Relaxed structures from a DFT study of these cases:
- a 2-atom In cluster on bare rutile TiO2(110)
- a single In adatom on bare rutile TiO2(110)
- a 3-atom In cluster on bare rutile TiO2(110)
- a 4-atom In cluster on bare rutile TiO2(110)
- a 5-atom In cluster on bare rutile TiO2(110)
- a 6-atom In cluster on bare rutile TiO2(110)

They can include metastable forms and reference structures, such as a clean host or a free molecule. Learned potentials proposed many of the starting structures, and made any amorphous part.

A slab (H12In6O78Ti36, net moment 2.5 μB), relaxed in r2SCAN+rVV10 with the first 54 atoms held:
132
Lattice="10.9719 0 0 3.3121 10.4601 0 0 0 28.6" pbc="T T F"
H 0.693 0.504 2
H 3.074 2.247 2
H 5.455 3.991 2
H 7.836 5.734 2
H 10.216 7.477 2
H 12.597 9.221 2
H 6.2 1.511 2.433
O 2.484 1.582 2.391
O 4.865 3.325 2.391
H 8.581 3.255 2.433
H 10.962 4.998 2.433
O 7.245 5.068 2.391
H 2.371 6.741 2.433
O 9.626 6.812 2.391
H 4.751 8.485 2.433
O 12.007 8.555 2.391
H 7.132 10.228 2.433
O 3.415 10.298 2.391
O 6.676 0.872 3.001
O 9.057 2.615 3.001
O 11.438 4.358 3.001
O 2.846 6.102 3.001
O 5.227 7.845 3.001
O 7.608 9.588 3.001
Ti 0 0 4.27
Ti 5.486 0 4.27
O 9.032 0.152 4.27
O 4.321 1.591 4.27
Ti 2.381 1.743 4.27
Ti 7.867 1.743 4.27
O 11.413 1.895 4.27
O 6.701 3.335 4.27
Ti 4.761 3.487 4.27
Ti 10.247 3.487 4.27
O 2.821 3.639 4.27
O 9.082 5.078 4.27
Ti 1.656 5.23 4.27
Ti 7.142 5.23 4.27
O 5.202 5.382 4.27
O 11.463 6.822 4.27
Ti 4.037 6.973 4.27
Ti 9.523 6.973 4.27
O 7.583 7.125 4.27
O 2.871 8.565 4.27
Ti 6.417 8.717 4.27
Ti 11.903 8.717 4.27
O 9.964 8.869 4.27
O 5.252 10.308 4.27
O 6.676 0.872 5.538
O 9.057 2.615 5.538
O 11.438 4.358 5.538
O 2.846 6.102 5.538
O 5.227 7.845 5.538
O 7.608 9.588 5.538
O 2.4 1.73 6.313
O 4.771 3.461 6.306
O 7.164 5.217 6.305
O 9.539 6.961 6.308
O 11.923 8.71 6.307
O 3.337 10.455 6.311
Ti 5.953 4.335 7.443
Ti 1.227 0.87 7.506
Ti 6.679 0.854 7.542
Ti 3.564 2.59 7.503
O 2.428 4.189 7.55
O 4.808 5.93 7.54
Ti 2.86 6.089 7.534
Ti 8.345 6.1 7.465
Ti 10.74 7.838 7.463
Ti 13.127 9.598 7.466
O 8.64 0.702 7.558
O 4.745 1.022 7.581
O 11.015 2.446 7.556
Ti 9.076 2.614 7.562
O 7.122 2.767 7.565
Ti 11.447 4.343 7.627
O 9.504 4.514 7.572
O 11.883 6.256 7.565
O 7.183 7.665 7.565
Ti 5.24 7.84 7.562
O 3.29 7.999 7.561
O 9.569 9.414 7.558
O 5.674 9.737 7.573
Ti 7.622 9.575 7.69
O 4.775 3.494 8.841
O 7.148 5.216 8.847
O 11.909 8.707 8.843
O 3.329 10.454 8.848
O 2.393 1.742 8.87
O 9.533 6.964 8.857
O 6.692 0.838 9.547
O 2.865 6.082 9.537
O 9.097 2.615 9.565
O 11.477 4.334 9.578
O 5.229 7.84 9.562
O 7.609 9.554 9.591
Ti 4.781 3.442 10.631
Ti 7.187 5.236 10.623
Ti 9.548 6.958 10.646
Ti 11.881 8.686 10.63
Ti 0.047 0.022 10.653
Ti 2.318 1.647 10.735
Ti 7.968 1.627 10.711
Ti 1.688 5.162 10.839
Ti 3.947 7.068 10.799
Ti 5.517 0.026 11.005
O 9.048 0.091 10.976
O 4.351 1.612 10.977
O 6.701 3.353 11.03
O 9.077 5.1 11.017
O 11.473 6.837 10.974
O 7.617 7.081 11.015
O 2.825 8.577 10.989
Ti 6.417 8.65 10.971
O 9.999 8.828 11.01
O 11.4 1.875 11.066
Ti 10.224 3.468 11.088
O 2.895 3.61 11.053
O 5.255 5.33 11.052
O 5.236 10.257 11.083
O 6.706 0.926 12.112
O 8.964 2.612 12.127
O 11.477 4.41 12.141
O 2.897 6.08 12.138
O 5.216 7.73 12.12
O 7.61 9.589 12.152
In 6.994 2.791 13.329
In 4.947 5.809 13.313
In 3.086 2.787 13.525
In 12.393 5.364 14.015
In 7.003 10.349 14.125
In 5.254 3.863 15.506

A slab (H12In6O78Ti36, net moment 1.1 μB), relaxed in PBEsol with the first 54 atoms held:
132
Lattice="10.9719 0 0 3.3121 10.4601 0 0 0 28.6" pbc="T T F"
H 0.693 0.504 2
H 3.074 2.247 2
H 5.455 3.991 2
H 7.836 5.734 2
H 10.216 7.477 2
H 12.597 9.221 2
H 6.2 1.511 2.433
O 2.484 1.582 2.391
O 4.865 3.325 2.391
H 8.581 3.255 2.433
H 10.962 4.998 2.433
O 7.245 5.068 2.391
H 2.371 6.741 2.433
O 9.626 6.812 2.391
H 4.751 8.485 2.433
O 12.007 8.555 2.391
H 7.132 10.228 2.433
O 3.415 10.298 2.391
O 6.676 0.872 3.001
O 9.057 2.615 3.001
O 11.438 4.358 3.001
O 2.846 6.102 3.001
O 5.227 7.845 3.001
O 7.608 9.588 3.001
Ti 0 0 4.27
Ti 5.486 0 4.27
O 9.032 0.152 4.27
O 4.321 1.591 4.27
Ti 2.381 1.743 4.27
Ti 7.867 1.743 4.27
O 11.413 1.895 4.27
O 6.701 3.335 4.27
Ti 4.761 3.487 4.27
Ti 10.247 3.487 4.27
O 2.821 3.639 4.27
O 9.082 5.078 4.27
Ti 1.656 5.23 4.27
Ti 7.142 5.23 4.27
O 5.202 5.382 4.27
O 11.463 6.822 4.27
Ti 4.037 6.973 4.27
Ti 9.523 6.973 4.27
O 7.583 7.125 4.27
O 2.871 8.565 4.27
Ti 6.417 8.717 4.27
Ti 11.903 8.717 4.27
O 9.964 8.869 4.27
O 5.252 10.308 4.27
O 6.676 0.872 5.538
O 9.057 2.615 5.538
O 11.438 4.358 5.538
O 2.846 6.102 5.538
O 5.227 7.845 5.538
O 7.608 9.588 5.538
O 2.406 1.726 6.316
O 4.788 3.473 6.315
O 7.161 5.22 6.315
O 9.541 6.962 6.318
O 11.93 8.71 6.316
O 3.328 10.436 6.32
Ti 1.198 0.866 7.461
O 11.015 2.437 7.537
Ti 3.597 2.613 7.472
O 2.43 4.185 7.532
Ti 5.971 4.357 7.485
Ti 11.454 4.35 7.522
Ti 8.352 6.083 7.473
Ti 10.738 7.844 7.472
Ti 13.11 9.571 7.498
O 8.637 0.695 7.558
Ti 6.696 0.866 7.554
O 4.742 1.027 7.581
Ti 9.069 2.599 7.617
O 7.122 2.765 7.57
O 9.502 4.509 7.563
O 4.813 5.932 7.56
Ti 2.863 6.092 7.587
O 11.886 6.254 7.553
O 7.193 7.673 7.562
Ti 5.245 7.837 7.624
O 3.296 7.999 7.584
O 9.571 9.415 7.555
Ti 7.615 9.572 7.56
O 5.679 9.745 7.577
O 2.37 1.763 8.865
O 4.768 3.493 8.861
O 7.16 5.223 8.867
O 9.551 6.962 8.868
O 11.908 8.704 8.873
O 3.334 10.458 8.874
O 11.465 4.326 9.513
O 6.724 0.862 9.558
O 9.084 2.596 9.573
O 2.851 6.06 9.554
O 5.248 7.826 9.581
O 7.629 9.563 9.556
Ti 2.379 1.753 10.643
Ti 9.54 6.947 10.646
Ti 4.843 3.471 10.66
Ti 7.103 5.241 10.671
Ti 11.908 8.779 10.683
Ti 3.389 10.38 10.667
Ti 5.426 0.053 10.756
Ti 10.287 3.491 10.792
Ti 1.685 5.225 10.806
Ti 4.136 7.014 10.936
O 9.102 0.129 11.02
O 4.301 1.604 10.965
Ti 7.844 1.685 10.989
O 6.728 3.338 11.029
O 9.081 5.085 11.049
O 5.208 5.348 11.044
O 11.462 6.828 11.046
O 7.65 7.09 11.034
O 2.863 8.562 10.984
O 5.285 10.348 11.015
O 11.444 1.845 11.063
O 2.877 3.598 11.097
Ti 6.481 8.705 11.053
O 9.999 8.804 11.066
O 6.689 0.798 12.104
O 11.451 4.333 12.051
O 5.246 7.845 12.109
O 7.71 9.595 12.109
O 9.097 2.621 12.181
O 2.818 6.088 12.16
In 12.241 7.264 13.44
In 10.615 1.495 13.506
In 3.477 4.356 13.503
In 8.463 4.43 13.473
In 9.566 9.512 13.574
In 11.424 4.434 14.291

A slab (H12In6O78Ti36, net moment 1.2 μB), relaxed in rev-vdW-DF2 with the first 54 atoms held:
132
Lattice="10.9719 0 0 3.3121 10.4601 0 0 0 28.6" pbc="T T F"
H 0.693 0.504 2
H 3.074 2.247 2
H 5.455 3.991 2
H 7.836 5.734 2
H 10.216 7.477 2
H 12.597 9.221 2
H 6.2 1.511 2.433
O 2.484 1.582 2.391
O 4.865 3.325 2.391
H 8.581 3.255 2.433
H 10.962 4.998 2.433
O 7.245 5.068 2.391
H 2.371 6.741 2.433
O 9.626 6.812 2.391
H 4.751 8.485 2.433
O 12.007 8.555 2.391
H 7.132 10.228 2.433
O 3.415 10.298 2.391
O 6.676 0.872 3.001
O 9.057 2.615 3.001
O 11.438 4.358 3.001
O 2.846 6.102 3.001
O 5.227 7.845 3.001
O 7.608 9.588 3.001
Ti 0 0 4.27
Ti 5.486 0 4.27
O 9.032 0.152 4.27
O 4.321 1.591 4.27
Ti 2.381 1.743 4.27
Ti 7.867 1.743 4.27
O 11.413 1.895 4.27
O 6.701 3.335 4.27
Ti 4.761 3.487 4.27
Ti 10.247 3.487 4.27
O 2.821 3.639 4.27
O 9.082 5.078 4.27
Ti 1.656 5.23 4.27
Ti 7.142 5.23 4.27
O 5.202 5.382 4.27
O 11.463 6.822 4.27
Ti 4.037 6.973 4.27
Ti 9.523 6.973 4.27
O 7.583 7.125 4.27
O 2.871 8.565 4.27
Ti 6.417 8.717 4.27
Ti 11.903 8.717 4.27
O 9.964 8.869 4.27
O 5.252 10.308 4.27
O 6.676 0.872 5.538
O 9.057 2.615 5.538
O 11.438 4.358 5.538
O 2.846 6.102 5.538
O 5.227 7.845 5.538
O 7.608 9.588 5.538
O 2.406 1.727 6.328
O 4.783 3.471 6.324
O 7.163 5.221 6.324
O 9.54 6.962 6.328
O 11.927 8.708 6.325
O 3.331 10.44 6.327
Ti 1.202 0.866 7.487
Ti 3.594 2.608 7.496
Ti 11.453 4.348 7.544
Ti 5.97 4.354 7.494
Ti 8.353 6.086 7.494
Ti 10.736 7.84 7.493
Ti 13.113 9.573 7.505
O 8.638 0.696 7.578
Ti 6.698 0.865 7.57
O 4.741 1.028 7.603
O 11.017 2.44 7.561
O 7.122 2.768 7.595
O 2.428 4.185 7.558
O 9.503 4.511 7.589
O 4.811 5.931 7.581
Ti 2.863 6.09 7.617
O 11.885 6.254 7.579
O 7.194 7.673 7.585
O 3.294 7.999 7.607
O 9.571 9.415 7.575
Ti 7.616 9.571 7.58
O 5.677 9.746 7.603
Ti 9.07 2.601 7.664
Ti 5.243 7.836 7.66
O 0.018 0 8.899
O 2.37 1.764 8.902
O 4.772 3.492 8.889
O 7.157 5.224 8.894
O 9.552 6.957 8.904
O 11.91 8.708 8.898
O 6.724 0.86 9.598
O 9.091 2.603 9.619
O 11.463 4.33 9.575
O 2.848 6.059 9.602
O 5.245 7.823 9.624
O 7.631 9.562 9.596
Ti 2.382 1.749 10.694
Ti 4.839 3.462 10.691
Ti 7.107 5.245 10.698
Ti 9.542 6.95 10.695
Ti 11.901 8.766 10.706
Ti 3.376 10.387 10.697
Ti 5.445 0.027 10.792
Ti 10.288 3.497 10.873
Ti 1.688 5.22 10.879
O 4.306 1.595 11.01
Ti 4.128 7.014 10.988
O 2.86 8.555 11.039
O 9.097 0.128 11.073
Ti 7.844 1.687 11.052
O 11.439 1.839 11.138
O 6.732 3.343 11.074
O 9.069 5.081 11.122
O 5.209 5.342 11.091
O 11.469 6.842 11.117
O 7.648 7.094 11.081
Ti 6.471 8.71 11.123
O 9.992 8.814 11.096
O 5.284 10.341 11.06
O 2.884 3.6 11.156
O 11.453 4.34 12.14
O 6.686 0.813 12.176
O 2.829 6.087 12.239
O 5.243 7.84 12.186
O 7.701 9.602 12.184
O 9.092 2.61 12.261
In 10.584 1.409 13.606
In 3.583 4.385 13.623
In 8.374 4.382 13.609
In 12.326 7.31 13.582
In 9.443 9.66 13.765
In 11.441 4.402 14.407

A slab (H12In6O78Ti36, net moment 2.2 μB), relaxed in PBEsol with the first 54 atoms held:
132
Lattice="10.9719 0 0 3.3121 10.4601 0 0 0 28.6" pbc="T T F"
H 0.693 0.504 2
H 3.074 2.247 2
H 5.455 3.991 2
H 7.836 5.734 2
H 10.216 7.477 2
H 12.597 9.221 2
H 6.2 1.511 2.433
O 2.484 1.582 2.391
O 4.865 3.325 2.391
H 8.581 3.255 2.433
H 10.962 4.998 2.433
O 7.245 5.068 2.391
H 2.371 6.741 2.433
O 9.626 6.812 2.391
H 4.751 8.485 2.433
O 12.007 8.555 2.391
H 7.132 10.228 2.433
O 3.415 10.298 2.391
O 6.676 0.872 3.001
O 9.057 2.615 3.001
O 11.438 4.358 3.001
O 2.846 6.102 3.001
O 5.227 7.845 3.001
O 7.608 9.588 3.001
Ti 0 0 4.27
Ti 5.486 0 4.27
O 9.032 0.152 4.27
O 4.321 1.591 4.27
Ti 2.381 1.743 4.27
Ti 7.867 1.743 4.27
O 11.413 1.895 4.27
O 6.701 3.335 4.27
Ti 4.761 3.487 4.27
Ti 10.247 3.487 4.27
O 2.821 3.639 4.27
O 9.082 5.078 4.27
Ti 1.656 5.23 4.27
Ti 7.142 5.23 4.27
O 5.202 5.382 4.27
O 11.463 6.822 4.27
Ti 4.037 6.973 4.27
Ti 9.523 6.973 4.27
O 7.583 7.125 4.27
O 2.871 8.565 4.27
Ti 6.417 8.717 4.27
Ti 11.903 8.717 4.27
O 9.964 8.869 4.27
O 5.252 10.308 4.27
O 6.676 0.872 5.538
O 9.057 2.615 5.538
O 11.438 4.358 5.538
O 2.846 6.102 5.538
O 5.227 7.845 5.538
O 7.608 9.588 5.538
O 2.399 1.738 6.316
O 4.77 3.463 6.311
O 7.168 5.224 6.309
O 9.536 6.962 6.312
O 11.925 8.718 6.311
O 3.328 10.457 6.318
Ti 5.962 4.338 7.439
Ti 1.226 0.866 7.485
Ti 6.675 0.858 7.544
Ti 3.567 2.606 7.499
O 4.808 5.934 7.548
Ti 2.862 6.096 7.545
Ti 8.347 6.108 7.471
Ti 10.742 7.835 7.463
Ti 13.114 9.594 7.473
O 8.637 0.707 7.584
O 4.743 1.023 7.565
O 11.015 2.449 7.562
Ti 9.077 2.616 7.554
O 7.124 2.768 7.57
O 2.428 4.191 7.561
Ti 11.443 4.346 7.571
O 9.505 4.514 7.57
O 11.886 6.258 7.559
O 7.184 7.671 7.572
Ti 5.231 7.837 7.551
O 3.289 8.001 7.562
O 9.564 9.42 7.552
Ti 7.624 9.586 7.58
O 5.674 9.741 7.558
O 4.778 3.487 8.85
O 7.15 5.208 8.843
O 11.898 8.706 8.849
O 2.407 1.726 8.876
O 9.548 6.97 8.857
O 3.34 10.454 8.854
O 6.646 0.844 9.576
O 9.096 2.636 9.598
O 11.471 4.35 9.575
O 2.873 6.107 9.568
O 5.206 7.858 9.569
O 7.605 9.586 9.585
Ti 10.977 0.021 10.641
Ti 4.767 3.503 10.637
Ti 7.207 5.222 10.614
Ti 9.583 6.977 10.646
Ti 11.844 8.695 10.64
Ti 7.926 1.63 10.674
Ti 2.295 1.666 10.712
Ti 1.64 5.17 10.769
Ti 6.5 8.64 10.777
Ti 3.921 7.098 10.894
O 9.043 0.122 10.969
O 6.704 3.354 11.032
O 2.871 3.612 11.048
O 9.075 5.104 11.044
O 11.495 6.83 11.021
O 7.61 7.079 10.979
O 2.816 8.61 11.039
Ti 5.488 0.014 11.104
O 4.324 1.663 11.118
O 11.394 1.87 11.058
Ti 10.195 3.47 11.125
O 5.278 5.35 11.071
O 9.969 8.845 11.066
O 5.201 10.269 11.117
O 6.71 0.933 12.139
O 7.54 9.585 12.144
O 8.966 2.622 12.166
O 11.495 4.391 12.153
O 2.938 6.088 12.19
O 5.232 7.774 12.166
In 3.403 2.396 13.34
In 7.022 2.819 13.303
In 5.063 5.835 13.311
In 5.757 9.734 13.608
In 1.698 5.121 13.932
In 5.253 3.826 15.458

A slab (H12In6O78Ti36, net moment 2.3 μB), relaxed in rev-vdW-DF2 with the first 54 atoms held:
132
Lattice="10.9719 0 0 3.3121 10.4601 0 0 0 28.6" pbc="T T F"
H 0.693 0.504 2
H 3.074 2.247 2
H 5.455 3.991 2
H 7.836 5.734 2
H 10.216 7.477 2
H 12.597 9.221 2
H 6.2 1.511 2.433
O 2.484 1.582 2.391
O 4.865 3.325 2.391
H 8.581 3.255 2.433
H 10.962 4.998 2.433
O 7.245 5.068 2.391
H 2.371 6.741 2.433
O 9.626 6.812 2.391
H 4.751 8.485 2.433
O 12.007 8.555 2.391
H 7.132 10.228 2.433
O 3.415 10.298 2.391
O 6.676 0.872 3.001
O 9.057 2.615 3.001
O 11.438 4.358 3.001
O 2.846 6.102 3.001
O 5.227 7.845 3.001
O 7.608 9.588 3.001
Ti 0 0 4.27
Ti 5.486 0 4.27
O 9.032 0.152 4.27
O 4.321 1.591 4.27
Ti 2.381 1.743 4.27
Ti 7.867 1.743 4.27
O 11.413 1.895 4.27
O 6.701 3.335 4.27
Ti 4.761 3.487 4.27
Ti 10.247 3.487 4.27
O 2.821 3.639 4.27
O 9.082 5.078 4.27
Ti 1.656 5.23 4.27
Ti 7.142 5.23 4.27
O 5.202 5.382 4.27
O 11.463 6.822 4.27
Ti 4.037 6.973 4.27
Ti 9.523 6.973 4.27
O 7.583 7.125 4.27
O 2.871 8.565 4.27
Ti 6.417 8.717 4.27
Ti 11.903 8.717 4.27
O 9.964 8.869 4.27
O 5.252 10.308 4.27
O 6.676 0.872 5.538
O 9.057 2.615 5.538
O 11.438 4.358 5.538
O 2.846 6.102 5.538
O 5.227 7.845 5.538
O 7.608 9.588 5.538
O 0.011 0 6.327
O 2.397 1.742 6.325
O 4.769 3.472 6.321
O 7.167 5.229 6.323
O 9.531 6.966 6.324
O 11.921 8.721 6.322
Ti 1.223 0.871 7.504
Ti 3.567 2.607 7.517
Ti 5.96 4.344 7.463
Ti 8.348 6.108 7.499
Ti 10.737 7.839 7.484
Ti 13.111 9.596 7.493
O 8.633 0.706 7.607
Ti 6.674 0.863 7.574
O 4.741 1.028 7.581
O 11.015 2.451 7.589
Ti 9.074 2.619 7.584
O 7.121 2.772 7.585
O 2.426 4.194 7.587
Ti 11.442 4.35 7.598
O 9.503 4.517 7.589
O 4.804 5.934 7.574
Ti 2.858 6.101 7.566
O 11.883 6.258 7.571
O 7.184 7.675 7.597
Ti 5.232 7.84 7.573
O 3.288 8.004 7.578
O 9.564 9.422 7.583
Ti 7.621 9.589 7.612
O 5.67 9.744 7.576
O 2.407 1.732 8.901
O 4.782 3.485 8.885
O 7.145 5.212 8.886
O 9.559 6.964 8.894
O 11.904 8.692 8.886
O 3.334 10.454 8.884
O 6.641 0.869 9.624
O 9.08 2.643 9.625
O 11.463 4.371 9.625
O 2.853 6.122 9.607
O 5.207 7.854 9.603
O 7.594 9.597 9.619
Ti 10.96 0.034 10.679
Ti 2.31 1.645 10.745
Ti 7.928 1.669 10.725
Ti 4.791 3.487 10.679
Ti 7.191 5.24 10.668
Ti 9.576 6.99 10.694
Ti 11.841 8.708 10.685
Ti 1.696 5.137 10.807
Ti 6.502 8.666 10.829
Ti 3.949 7.12 10.95
O 9.029 0.132 11.019
O 7.607 7.093 11.033
O 11.399 1.882 11.075
O 6.71 3.361 11.108
O 2.877 3.619 11.082
O 9.066 5.112 11.111
O 5.261 5.35 11.138
O 2.816 8.62 11.103
O 9.957 8.86 11.114
O 5.194 10.267 11.139
Ti 5.498 0.032 11.178
O 4.315 1.664 11.166
Ti 10.222 3.504 11.204
O 11.49 6.837 11.197
O 6.705 0.933 12.224
O 8.985 2.621 12.233
O 11.503 4.393 12.232
O 5.221 7.79 12.225
O 7.53 9.593 12.214
O 2.924 6.106 12.253
In 3.217 2.512 13.419
In 7.071 2.793 13.444
In 4.917 5.779 13.437
In 11.959 6.225 13.636
In 5.76 9.647 13.747
In 5.218 3.767 15.647
